Calculated properties

Within r²SCAN, the (1 1 0) facet of rock-salt strontium monosulfide in #225 (slab thickness = 10.6 Å) is found to have a valence band maximum below the vacuum level of 4.18 eV.